Computed values

[r²SCAN with HSE06 band edges] Be2SnSiAs4 (I-4), Cr on Sn's site: unpaired electrons (charge 0) = 2, unpaired electrons (charge -1) = 3
[r²SCAN+rVV10 with HSE06 band edges] beryllium phosphinate (Be(H2PO2)2) (P4_12_12), oxygen vacancy (VO), site 8b at 0.06 0.71 0.97, in equilibrium with the phases into which the crystal would decompose (remark: further charges may be stable): formation energy with Fermi level in mid gap = 1.33 eV